With r²SCAN, we obtain for PZO in P4mm a principal EFG component Vzz at the Pb site of -3.05 ×10²¹ V/m², a η of the EFG at Pb of 0.00, a principal EFG component Vzz at the Zr site of -0.25 ×10²¹ V/m², a η of the EFG at Zr of 0.00, an absolute value of eQV_zz/h at the zirconium nucleus of 1.07 MHz and a maximum zirconium nuclear quadrupole resonance (NQR) frequency of 0.321 MHz.